DFT results

zinc oxide | GGA-PBEsol | calculated electronic band gap: 0.68 eV [measured: band gap = 3.3 eV (298 K)]
tetragonal ZnZr2 (I4/mmm), (101)-oriented surface, 12.6 Å film | GGA-PBE | N(E) within ~0.2 eV of E_F: 1.111 states/eV per atom
trigonal Zn6S5Se (P3m1), Cd_Zn defect (site 5 of 6), 1 in 18 | HSE06@PBE | calculated maximum gap around the Fermi energy: 2.710 eV | calculated E_LUMO − E_HOMO: 2.710 eV
tetragonal InGa4As5 (I-4) | GFN1-xTB (tight binding) | C44: 34.00 GPa | Poisson's ratio ν_H in the Hill approximation: 0.304 | empirical Vickers hardness estimate: 4.072 GPa
monoclinic Mg2AlIn (P2/m), Al_i⁰ defect, 32-atom cell | r²SCAN | N(E) within ~0.4 eV of E_F: 0.363 states/eV per atom
trigonal ScGaN2 (P3m1), (11-20)-oriented surface, 8.4 Å film | PET-OMat-S (machine-learned potential) | surface energy per unit area: 1.31 J/m2
orthorhombic CuCrF4 (Cmmm), (100)-oriented surface, 13.5 Å film | GGA-PBEsol | N(E) within ~0.2 eV of E_F: 0.483 states/eV per atom | spin polarisation of the electronic states near the Fermi level: 64.13 % | maximum local spin moment: 3.409 Bohr magnetons
rhombohedral NbSiC2 (R3m), (11-20)-oriented surface, 4.8 Å film | GGA-PBE | work function: 4.24 eV
orthorhombic cadmium diphosphide, Vac_P⁰ defect (site 1 of 2), 24-atom cell | r²SCAN | net spin magnetization integrated over the cell: 0.999 Bohr magnetons | maximum local spin moment: 0.220 Bohr magnetons
tetragonal KNa2AsO4 (I-42m), (100)-oriented surface, 11.5 Å film | GGA-PBEsol | surface energy per unit area: 0.49 J/m2
molybdenum diselenide, P_Se defect in a sheet, 12.5% P | r²SCAN (remark: doubtful) | electron affinity (EA): 5.29 eV
InAlSb2 (I-42d), neutral In vacancy, 32-atom cell, from the pure elements | PET-OMAD-S+D3(BJ) (machine-learned potential) | E_form: 2.28 eV